| Formula | System | Theory | Remark | Electron binding energy of occupied level 8, numbered downward from the highest with degenerate levels taken together [eV] | Electron binding energy of occupied level 9, numbered downward from the highest with degenerate levels taken together [eV] | Electron binding energy of occupied level 10, numbered downward from the highest with degenerate levels taken together [eV] | Electron binding energy of occupied level 11, numbered downward from the highest with degenerate levels taken together [eV] | Electron binding energy of occupied level 12, numbered downward from the highest with degenerate levels taken together [eV] | Electron binding energy of occupied level 13, numbered downward from the highest with degenerate levels taken together [eV] |
|---|---|---|---|---|---|---|---|---|---|
| gaseous ZnEt(OEt) | name: ethoxo(ethyl)zinc | G0W0@ωB97X-D3(BJ)//ωB97X-D3(BJ) | not checked against measurements | 14.5 | 15.1 | 15.1 | 15.8 | 16.9 | 17.0 |
| gaseous InCl2(OSiH3) | name: dichloro(siloxo)indium | G0W0@ωB97X-D3(BJ)//ωB97X-D3(BJ) | not checked against measurements | 15.6 | 18.1 | 24.7 | 26.3 | 26.7 | 30.2 |
| gaseous GaH2(hmds) | name: (bis(trimethylsilyl)amido)dihydridogallium | G0W0@ωB97X-D3(BJ)//ωB97X-D3(BJ) | not checked against measurements | 13.4 | 13.7 | 14.2 | 14.5 | 14.9 | 15.8 |
| gaseous Al(iBu) | name: isobutylaluminium | G0W0@ωB97X-D3(BJ)//ωB97X-D3(BJ) | not checked against measurements | 15.0 | 16.0 | 18.6 | 21.5 | 22.4 | 25.3 |